First-principles data

amorphous In-Ga-Zn-O (In:Ga:Zn = 3:1:1), In atom (bonded to 5 O; 3.88 Å from the defect) at an O vacancy (charge 0; the missing O was bonded to 2 In and 1 Ga; nearest metals In at 1.4 Å, Ga at 1.8 Å, In at 2.9 Å, In at 3.3 Å and Zn at 3.5 Å) by r²SCAN (remark: such values missed their lab check, which had only other elements; a learned potential made the glass; includes a lasting rearrangement of the glass) → ¹¹⁵In nuclear quadrupole coupling constant (C_Q) 306 MHz, η (EFG) 0.44
amorphous In-Ga-Zn-O (In:Ga:Zn = 3:2:1), In atom (bonded to 5 O; to 6 O without the defect; 2.26 Å from the defect) at an O vacancy (charge 0; the missing O was bonded to 4 In; nearest metals In at 1.7 Å, In at 2.1 Å, In at 2.1 Å, In at 2.3 Å and Ga at 3.3 Å) by LAK on r2SCAN geometries (remark: such values missed their lab check, which had only other elements; a learned potential made the glass) → ¹¹⁵In nuclear quadrupole coupling constant (C_Q) -189 MHz
amorphous In-Ga-Zn-O (In:Ga:Zn = 2:3:1), In atom (bonded to 5 O; to 4 O without the defect; 2.72 Å from the defect) at interstitial H (charge -1; as a hydroxyl; nearest metals Ga at 2.5 Å, In at 2.6 Å, In at 2.7 Å, In at 3.0 Å and In at 3.2 Å) by r²SCAN (remark: such values missed their lab check, which had only other elements; a learned potential made the glass; it may ionize in a larger cell; metals trap two of the electrons, and in HSE06 such forms are almost never as stable as charge +1) → ¹¹⁵In nuclear quadrupole coupling constant (C_Q) -233 MHz, η (EFG) 0.76
amorphous indium zinc oxide with an atomic In:Zn ratio of 2:1, In atom (bonded to 6 O; 2.85 Å from the defect) at interstitial H (charge +1; as a hydroxyl; nearest metals Zn at 2.4 Å, In at 2.5 Å, Zn at 2.5 Å, In at 2.9 Å and Zn at 3.1 Å) by HSE06 on r2SCAN geometries (remark: such values missed their lab check, which had only other elements; a learned potential made the glass) → ¹¹⁵In nuclear quadrupole coupling constant (C_Q) -190 MHz
amorphous indium gallium oxide with an atomic In:Ga ratio of 2:1, In atom (bonded to 5 O at 2.06 to 2.22 Å), defect-free, melt-quenched sample 6 by HSE06 on r2SCAN geometries (remark: such values missed their lab check, which had only other elements; a learned potential made the glass; the sign means little, as η is near 1) → ¹¹⁵In nuclear quadrupole coupling constant (C_Q) -190 MHz
amorphous In-Ga-Zn oxide (In:Ga:Zn = 5:1:3), In atom (bonded to 6 O; 3.92 Å from the defect) at an O vacancy holding two H (charge 0; as two H on metals; the missing O was bonded to 2 In and 2 Zn; nearest metals In at 2.1 Å, Zn at 2.3 Å, In at 2.4 Å, Zn at 2.6 Å and Zn at 3.7 Å) by LAK on r2SCAN geometries (remark: such values missed their lab check, which had only other elements; a learned potential made the glass) → ¹¹⁵In nuclear quadrupole coupling constant (C_Q) 111 MHz
amorphous indium gallium oxide with an atomic In:Ga ratio of 3:1, In atom (bonded to 5 O; 2.56 Å from the defect) at interstitial H (charge +1; as a hydroxyl; nearest metals In at 2.6 Å, Ga at 2.6 Å, Ga at 2.7 Å, In at 2.9 Å and In at 2.9 Å) by HSE06 on r2SCAN geometries (remark: such values missed their lab check, which had only other elements; a learned potential made the glass) → ¹¹⁵In nuclear quadrupole coupling constant (C_Q) 187 MHz
amorphous indium zinc oxide with an atomic In:Zn ratio of 1:2, In atom (bonded to 5 O; 2.12 Å from the defect) at an O vacancy (charge +2; the missing O was bonded to 2 In and 1 Zn; nearest metals In at 2.1 Å, Zn at 2.2 Å, In at 2.3 Å, Zn at 2.6 Å and Zn at 3.2 Å) by LAK on r2SCAN geometries (remark: such values missed their lab check, which had only other elements; a learned potential made the glass; the sign means little, as η is near 1) → ¹¹⁵In nuclear quadrupole coupling constant (C_Q) 247 MHz